Calculated properties

| formula | system | method | remark | acid ionization constant (pK_a) at 25 °C |
|---|---|---|---|---|
| [La(C4H4O6)(H2O)7]⁺ = [La(C4H3O6)(H2O)6] + H2O + H⁺ (aqueous) | ligand, in any protonation state: L-tartrate | LC-ωPBE-D3(BJ)/SMD//B3LYP-D4 with no outer waters and a literature proton hydration energy | the same calculation in ωB97M-V/SMD missed its lab check; the method's mean absolute error on like measurements is 4.1 log units | 11.5 |
| acid dissociation [Pb(C6H6O7)(H2O)5] ⇌ [Pb(C6H5O7)(H2O)2]⁻ + H⁺ + 3 H2O in water | ligand, in any protonation state: citrate | r2SCAN-D4/SMD//B3LYP-D4 with no outer waters and a literature proton hydration energy | the same calculation in ωB97M-V/SMD missed its lab check; the method's mean absolute error on like measurements is 4.0 log units | 1.4 |
| the aqueous equilibrium [TeO2(OH)]⁻ ⇌ [TeO3]²⁻ + H⁺ | - | LC-ωPBE-D3(BJ)/SMD//B3LYP-D4 with no outer waters and a literature proton hydration energy | the same calculation in ωB97M-V/SMD missed its lab check; the method's mean absolute error on like measurements is 4.1 log units | 19.4 |
| [Sc(C3H3O4)(H2O)5]²⁺ = [Sc(C3H2O4)(H2O)4]⁺ + H2O + H⁺ (aqueous) | ligand, in any protonation state: malonate | ωB97M-V/C-PCM//B3LYP-D4 with no outer waters and a literature proton hydration energy | the same calculation in ωB97M-V/SMD missed its lab check | -4.5 |
| loss of H⁺ from [Zr(C6H6O7)(H2O)5]²⁺ to form [Zr(C6H5O7)(H2O)5]⁺ in aqueous solution | ligand, in any protonation state: citrate | r2SCAN-D4/SMD//B3LYP-D4 with 12 explicit outer waters | the same calculation in ωB97M-V/SMD missed its lab check; the method's mean absolute error on like measurements is 2.6 log units | -2.4 |
| [Y(C6H4O2)(H2O)6]⁺(aq) = [Y(C6H4O2)(OH)(H2O)5](aq) + H⁺(aq) | ligand, in any protonation state: catecholate | PBE0-D3(BJ)/SMD//B3LYP-D4 with 12 explicit outer waters | the same calculation in ωB97M-V/SMD missed its lab check; the method's mean absolute error on like measurements is 2.2 log units | 10.5 |
| the aqueous equilibrium [Mn(C2O4)(H2O)4] ⇌ [Mn(C2O4)(OH)(H2O)3]⁻ + H⁺ | ligand, in any protonation state: oxalate | PBE0-D3(BJ)/SMD//B3LYP-D4 with 12 explicit outer waters | the same calculation in ωB97M-V/SMD missed its lab check; the method's mean absolute error on like measurements is 2.2 log units | 8.8 |
| the aqueous equilibrium [GeF(H2O)2]⁺ + H2O ⇌ [GeF(OH)(H2O)2] + H⁺ | - | r2SCAN-D4/SMD//B3LYP-D4 with no outer waters and a literature proton hydration energy | the same calculation in ωB97M-V/SMD missed its lab check; the method's mean absolute error on like measurements is 4.0 log units | -2.6 |
| the aqueous equilibrium [Ru(C10H12N2O8)(H2O)]⁻ ⇌ [Ru(C10H12N2O8)(OH)]²⁻ + H⁺ | ligand, in any protonation state: ethylenediaminetetraacetate | r2SCAN-D4/SMD//B3LYP-D4 with 12 explicit outer waters | the same calculation in ωB97M-V/SMD missed its lab check; the method's mean absolute error on like measurements is 2.6 log units; a structure keeps a stray imaginary mode | 6.1 |
| [Pb(C6H5O2)(H2O)2]⁺(aq) = [Pb(C6H4O2)(H2O)2](aq) + H⁺(aq) | ligand, in any protonation state: catecholate | ωB97M-V/SMD//B3LYP-D4 with 12 explicit outer waters plus a DLPNO-CCSD(T) correction found without them | the same calculation in ωB97M-V/SMD missed its lab check; the method's mean absolute error on like measurements is 1.9 log units | 3.1 |
| dissociation of aqueous [Fe(C2H6O7P2)(H2O)4] into H⁺ and [Fe(C2H5O7P2)(H2O)4]⁻ | ligand, in any protonation state: 1-hydroxyethane-1,1-diphosphonate | ωB97M-V/C-PCM//B3LYP-D4 with no outer waters and a literature proton hydration energy | the same calculation in ωB97M-V/SMD missed its lab check | 7.0 |
| proton dissociation step [La(NH2OH)(H2O)7]^3+ <=> [La(NH2OH)(OH)(H2O)6]^2+ + H^+ in water | ligand, in any protonation state: hydroxylamine | r2SCAN-D4/SMD//B3LYP-D4 with no outer waters and a literature proton hydration energy | the same calculation in ωB97M-V/SMD missed its lab check; the method's mean absolute error on like measurements is 4.0 log units | 8.1 |